r2SCAN meta-GGA predicts that an iron substitutional on lanthanum in hexagonal La₂O₃ has a m_loc(Fe), q = -2, PAW-sphere projection of 3.02 Bohr magnetons and a m_loc(Fe), q = -3, PAW-sphere projection of 2.65 Bohr magnetons.